* Al(CH3CH(CH3)O)(CH3)(NH2)(g) + NH3(g) → Al(CH3CH(CH3)O)(NH2)2(g) + CH4(g): ωB97X-D3(BJ) r(Al–N) for the bond formed in the first product 1.77 angstrom, MBO(Al–N) for the new bond in the first product 1.20, partial atomic charge (Hirshfeld) on Al in product 1 0.62 e, r(H–C) for the bond formed in the second product 1.10 angstrom, Mayer bond index for the H-C bond formed in the second product 1.00
* cubic diamond (carbon), C-H pair (C(i)–H(i)), charge 0, Cs symmetry, local vibrational mode: the 2nd highest of 7, shared by the defect's C and H: PBEsol at r2SCAN's lattice mode frequency (harmonic) 1838 cm⁻¹
* Zr(OH)3-NHZr(OH)3 + HF2⁻ reaction in water (Zr–N cleavage, cluster model of an oxidized Zr nitride surface), extra explicit waters: 3, etchant: 1 M, path: new group binds to the metal first: B3LYP-D4/C-PCM (remark: this method missed its lab check; the metal has fewer neighbors than in many solids, so may react far more easily than its film; the metal may hold too few waters; ωB97M-V's barriers on metals are below measured ones; forms with a further bridge, which can be much lower, were left out) Gibbs energy change at 25 °C on going from the structure at the foot of the ωB97M-V barrier to the one at its top 65.5 kJ/mol
* Si(111) with a full monolayer of F, one bound to each top Si atom, Zr atom (in Cl3Zr; bonded to 3 Cl, and to 2 F of the surface) of reacted ZrCl4 (split into Cl3FZr (with F from the slab, on F) and Cl (on Si)), adsorbed at an areal density of 0.87/nm²: r2SCAN ΔSCF on r2SCAN+rVV10 geometries (remark: not checked against measurements; an idealized termination; other products may be lower; less sure for a transition metal in a compound) ΔBE_initial(Zr 3d5/2) vs. Zr bonded to 4 Cl in ZrCl4(g) 0.45 eV
* monoclinic HfO2 in P21/c, Sc on Hf's site next to a vacancy of O, charge +2, spin 1/2, on the O site with 3 Hf at a mean 2.08 Å, about C1 symmetry, nucleus: Hf with 6 O at 2.02 to 2.22 Å, 3.61 Å from the atom with the most spin: DD-PBE0 on HSE06 geometries (remark: the isotropic part lacks core polarization) isotropic component of the ¹⁷⁷Hf hyperfine tensor -3.08 MHz, axial part (A∥ − A_iso)/2 of the ¹⁷⁷Hf hyperfine tensor 0.23 MHz
* hydroxylated monoclinic (-111) ZrO2 with surface densities of 2.3 × 10¹⁴ cm⁻² terminal OH, 2.3 × 10¹⁴ cm⁻² bridging OH and 2.3 × 10¹⁴ cm⁻² H2O, surface Zr atom (bonded to 6 O and H; 2.0 Å below the adsorbate-free surface's top heavy atom) beside the adsorbed product of the step O-H* + SiH3(NiPr2) → O-SiH3* + HNiPr2, adsorbed at an areal density of 0.75/nm²: HSE06 ΔSCF on r2SCAN+rVV10 geometries (remark: its lab check passed, but had no case like this; its calibration, in a metal, may not carry over; the product may have lower forms; less sure for a transition metal in a compound) Zr 3d5/2 core-level binding energy (CLBE, from the surface's pre-adsorption vacuum level, aligned to one measured peak) 186.47 eV
* adsorbate-free Ir(111), band of the C-H stretch of CH2 bonded to C and Ir (mixed with the antisymmetric C-H stretch of CH3 bonded to C; the higher in wavenumber of 2 such; one mode per cell) at the reacting site after the step ZnEt* → Zn* + Et* (earlier: ZnEt2 dissociates at its bond to Et), cell covering 1.0 square nanometres: DFT-PBEsol (remark: the product may have lower forms) mean bond distance of the stretching bonds 1.106 angstrom
* wet-etch step in which HF in water breaks the Ge-O bond of the GeO2 cluster model Ge(OH)3-OGe(OH)3, 1 M etchant, no further explicit water, associative path: LC-ωPBE-D3(BJ)/SMD//B3LYP-D4 (remark: this method missed its lab check) effective activation Gibbs energy at 25 °C (maximum rise above the lowest preceding minimum, reactants included) 70.7 kJ/mol, per-bond log10 TST rate (rate in s⁻¹) for 1 M etchant at T = 25 °C 0.4
* amorphous 2:1:3 indium-gallium-zinc oxide, O atom (bonded to 4 Zn; 3.61 Å from the defect) at an O vacancy (charge +2; the missing O was bonded to 2 Ga and 1 Zn; nearest metals Ga at 1.4 Å, Zn at 2.2 Å, Ga at 2.5 Å, Zn at 2.7 Å and Zn at 2.8 Å): LAK on r2SCAN geometries (remark: such values missed their lab check; a learned potential made the glass; includes a lasting rearrangement of the glass) electric quadrupole coupling constant C_Q of the O-17 nucleus -2.67 MHz
* the transition state of the gas-phase silylation TaI5 + SiHCl3 → Ta(SiCl3)I4 + HI, singlet path: ωB97X-D3(BJ) absolute value of the imaginary frequency 55 cm⁻¹, bond length d_Ta–Cl of the additional bond between the two reacting species 3.35 angstrom, MBO(Ta–Cl) for the additional bond between reactants 1 and 2 0.12, Σq_Hirshfeld (atoms of reactant 1) 0.12 e
* amorphous indium gallium oxide with an atomic In:Ga ratio of 3:1, O atom (bonded to 3 In and 1 Ga at 1.83 to 2.30 Å), defect-free, melt-quenched sample 6: DFT-r2SCAN (remark: such values missed their lab check; a learned potential made the glass) electric quadrupole coupling constant C_Q of the O-17 nucleus -2.66 MHz, quadrupole asymmetry parameter η 0.67
* single Mn impurity in porous organosilicate glass (SiCOH) with methyl groups numbering two-thirds of the Si atoms, net charge +1, mean of the cells: HSE06 on r2SCAN geometries (remark: not checked against measurements; the glass is a bond-switching model; a lower path may be missing) ΔE‡ for 10 Å migration from the lowest-energy site 0.67 eV
* α-cristobalite SiO2(101) surface with 4.9 single silanol groups/nm², reaction O-H* + GeCl4 + NH3 → O-GeCl3* + NH3·HCl (first ligand exchange), calculated in a cell of 1.63 square nanometers: transition-state theory on rev-vdW-DF2//r2SCAN+rVV10 (remark: r2SCAN+rVV10 missed its lab check on barriers; the products lie above the transition state) base-10 log of the elementary-step rate constant, in s⁻¹, from the adsorbed initial state at 100 °C 8.5, base-10 log of the elementary-step rate constant, in s⁻¹, from the adsorbed initial state at 200 °C 9.0, base-10 log of the elementary-step rate constant, in s⁻¹, from the adsorbed initial state at 300 °C 9.3, base-10 log of the elementary-step rate constant, in s⁻¹, from the adsorbed initial state at 400 °C 9.5
* gas-phase reaction between MoO2Br2 and HF yielding the addition product MoO(OH)Br2F: ωB97M-V//ωB97X-D3(BJ) (remark: not checked against measurements) ΔH_rxn at 298 K -10.5 kJ/mol, reaction free energy ΔG at 100 °C and 1 bar 39.9 kJ/mol, reaction free energy ΔG at 200 °C and 1 bar 53.7 kJ/mol, reaction free energy ΔG at 300 °C and 1 bar 67.5 kJ/mol, reaction free energy ΔG at 400 °C and 1 bar 81.1 kJ/mol
* amorphous indium zinc oxide with an atomic In:Zn ratio of 1:5, O atom (bonded to 2 In and 2 Zn; 3.91 Å from the defect) at an O vacancy (charge +2; the missing O was bonded to 4 Zn; nearest metals Zn at 2.0 Å, Zn at 2.1 Å, Zn at 2.3 Å, Zn at 2.5 Å and Zn at 3.3 Å): HSE06 on r2SCAN geometries (remark: such values missed their lab check; a learned potential made the glass; includes a lasting rearrangement of the glass) electric quadrupole coupling constant C_Q of the O-17 nucleus 2.76 MHz
* a free-standing (100) film of 8 cation layers cut from rock salt (Fm-3m) MgO, 2×2 cell, with 4 HF taken up on each face per 35 Å² cell: r2SCAN+rVV10 (remark: not checked against measurements) mean surface M–(μ_2-F) bond distance 1.92 angstrom, mean Bader charge qB of μ_2-F at the surface -0.87 e, mean surface M–(μ_3-F) bond distance 2.00 angstrom, mean Bader charge qB of μ_3-F at the surface -0.88 e, ⟨dM–OH⟩ for surface μ_3-OH 2.04 angstrom, average Bader charge on surface OH groups coordinated to 3 metal atoms -0.83 e
* GaN (gallium(III) nitride), Ir-on-Ga substitution, charge -1, spin 3/2, about C3v symmetry, nucleus: Ir with 4 N at 2.11 to 2.14 Å, part of the defect and with the most spin: r2SCAN on HSE06 geometries (remark: transition-metal guests' couplings missed their lab check; the orbital term is left out, and may be large; the isotropic part lacks core polarization; in a test radical the isotropic part was over 25% off the all-electron value) anisotropic ¹⁹³Ir hyperfine constant b (A∥ = a + 2b) 1.07 MHz
* GaEt3 adsorbed on amorphous Al2O3 with 7.2 F per nm², adsorbed as the whole molecule, 0.90 per square nanometre: r2SCAN+rVV10 (remark: one small patch, and a learned potential made the glass; the surface is metastable, as it has a lower form; a bond of the surface opens) Q_Bader(adsorbate), net 0.05 e, vacuum level shift upon adsorption -0.88 eV
* RuTi in Pm-3m, #221, vacancy-mediated migration of Ca, replacing titanium, with a titanium-site vacancy as its partner: PBEsol on r2SCAN geometries (remark: not checked against measurements; an upper bound; activation energies built on it missed their lab check) migration barrier in all three dimensions 2.59 eV, highest saddle-point energy for solute jumps, relative to the most stable solute–vacancy pair 1.43 eV
* gas-phase ion-pair formation e⁻ + AsH(OiPr)2 → AsH(OiPr)⁻ + OiPr⁺ (rearranged) + e⁻: r2SCAN-D4//ωB97X-D3(BJ) (remark: not checked against measurements) Eth (thermochemical, 0 K) 7.66 eV
* rhombohedral BTO, Pt-on-Ti substitution: DD-RSH-CAM (remark: spin-orbit coupling matters here, and is left out; less sure for a partly filled d or f shell) acceptor ionization energy (0/−) 3.22 eV, E_CBM - E(0/−) 1.98 eV, E(−/2−) - E_VBM 3.57 eV, E_CBM - E(−/2−) 1.62 eV
* non-crystalline HfO2 layer over a non-crystalline InGaZn4O7 underlayer, O vacancy with added 2 H (charge +4; 1.8 Å into the amorphous HfO2 from the interface; nearest its centre are H at 1.4 Å, O at 1.8 Å and O at 1.9 Å) in a stack: PBEsol on HSE06 geometries (remark: atoms' shifts narrowly missed their lab check; one small model of the interface; includes a wider rearrangement of the stack; the passivant doesn't stay bonded at the defect) defect-induced initial-state Hf 4f core-level shift for one atom 3.9 Å from the defect center 0.38 eV, defect-induced initial-state O 1s core-level shift for one atom 3.9 Å from the defect center 0.51 eV, defect-induced initial-state O 1s core-level shift for one atom 4.0 Å from the defect center 0.51 eV, defect-induced initial-state Hf 4f core-level shift for one atom 4.5 Å from the defect center 0.59 eV, defect-induced initial-state O 1s core-level shift for one atom 4.6 Å from the defect center 0.65 eV, defect-induced initial-state O 1s core-level shift for one atom 4.7 Å from the defect center 0.51 eV
* amorphous 10:1:1 indium-gallium-zinc oxide, In atom (neighbours O at 2.09, 2.09, 2.12, 2.18, 2.32 and 2.35 Å; nearest metal Ga at 3.03 Å; 2.92 Å from the defect) at interstitial H (charge +1; as a hydroxyl; nearest metals In at 2.8 Å, In at 2.9 Å, In at 2.9 Å, In at 3.0 Å and In at 3.0 Å): r2SCAN ΔSCF (remark: not checked against measurements; a learned potential made the glass; includes a lasting rearrangement of the glass; without the cell's charged background, about 0.2 eV higher per unit of positive charge) In 3d core-level shift (CLS) from the mean In binding energy in the pristine film -0.26 eV
* adsorbate-free Mo(110), band of the in-plane vibration of H bonded to three Mo (mixed with the up-and-down vibration of H bonded to three Mo; the higher in wavenumber of 2 such; one mode per cell) at the reacting site before the step OMe* + H* → MeOH (earlier: MeOH dissociates at a bond to H), cell covering 1.1 square nanometres: DFT-PBEsol (remark: such values missed their lab check in r2SCAN+rVV10) harmonic normal-mode frequency 855 cm⁻¹
* HfZrO4 in Pc, Ga on Hf's site next to Ta on Hf's site, an ordered alloy, in its lowest form at each charge: DD-r2SCAN (remark: not checked against measurements) lowest principal elastic dipole moment at charge -2 and EF = Ev (positive sign: defect expands the lattice) -3.8 eV, elastic dipole tensor, middle principal component, q = -2, EF at VBM, positive if the defect expands the lattice 8.7 eV, P_max(q = -2, EF = E_VBM), largest eigenvalue of the elastic dipole tensor (positive = expansion) 12.7 eV
* amorphous In-Zn oxide (In:Zn = 2:1), O atom (neighbours In at 2.10 Å (which has 5 O), In at 2.11 Å (3 O), In at 2.29 Å (6 O); 2.41 Å from the defect) at an O vacancy (charge 0; the missing O was bonded to 4 In; nearest metals In at 1.7 Å, In at 2.4 Å, In at 2.5 Å, In at 2.8 Å and Zn at 3.7 Å), 1 eV broadening, energy scale calibrated to ZnO's measured peak: LAK with a full core hole on r2SCAN geometries (remark: not checked against measurements; a learned potential made the glass; includes a lasting rearrangement of the glass) absolute height of the 1st of 4 peaks in the oxygen K-edge absorption spectrum 0.32 Mb, σ_peak (O K-edge, 2nd of 4 peaks) 0.79 Mb, O K-edge absorption cross section at the 3rd of 4 peaks 0.78 Mb, O K-edge absorption cross section at the 4th of 4 peaks 0.36 Mb
* gaseous ZnEt2(NCMe), name: (acetonitrile)diethylzinc: binary-encounter-Bethe (BEB) theory on G0W0 levels//ωB97X-D3(BJ) (remark: not checked against measurements) E(σ_max) for electron-impact ionization 77 eV
* the reaction MoCl4* → MoCl3* + Cl* on Si-terminated Mo5Si3(110): r2SCAN+rVV10//rev-vdW-DF2 (remark: the same calculation in rev-vdW-DF2 missed its lab check; a bond is so stretched that an adsorbate may be little more than its pieces; the path may not begin at the reactant's pose; it probably has a faster way to split) forward barrier Ea,fwd, referenced to the adsorbed reactant 0.02 eV
* the transition state of the gas-phase protolysis Ni(EtCp)2 + N2H4 → Ni(NH2NH)(EtCp) + EtCpH, singlet path; EtCpH: 1-ethylcyclopentadiene: ωB97X-D3(BJ) forming H–C bond length 1.25 angstrom, Mayer's bond order for the nascent hydrogen-carbon bond 0.66
* interstitial H near the interface of amorphous Al2O3 on bixbyite In2O3(001), 0.9 Å into the bixbyite In2O3 from interface 1, bonded to 1 O at charge +1, bonded to 1 Al + 1 In at charge -1: DFT-HSE06 (remark: one site in one model; includes a wider rearrangement of the stack; its depth differs with its charge; this method missed its lab check) Hubbard U of the defect level, U_eff, with q = 0 as the middle charge state -4.44 eV
* amorphous In-Ga oxide (In:Ga = 1:5), Ga atom (with a share of the trapped electrons; neighbours O at 1.87, 1.88 and 1.93 Å; nearest metal Ga at 2.41 Å; 3.5 Å from the defect) at interstitial H (charge -1; as a hydroxyl; nearest metals Ga at 2.3 Å, Ga at 2.5 Å, Ga at 2.6 Å, Ga at 2.7 Å and Ga at 2.9 Å): HSE06 ΔSCF on r2SCAN geometries (remark: not checked against measurements; a learned potential made the glass; metals trap two of the electrons, and in HSE06 such forms are almost never as stable as charge +1; includes a lasting rearrangement of the glass; without the cell's charged background, about 0.2 eV higher per unit of positive charge) Ga 2p core-level shift (CLS) from the mean Ga binding energy in the pristine film -0.82 eV
* W (tungsten) in Im-3m, #229, Re solute substituting for W at the 71° mixed dislocation with Burgers vector 1/2⟨111⟩, slip vector 1/2⟨111⟩ on (110), line sense along ⟨111⟩, one defect per 8.2 Å of dislocation length: DFT-PBEsol shortest bond length of Re at the dislocation core 2.47 angstrom, net charge of Re at the dislocation core from Löwdin population analysis 0.18 e, core-centre distance of the minimum-energy site 1.3 angstrom, Voronoi excess volume of its most favourable core site before segregation -3.1 %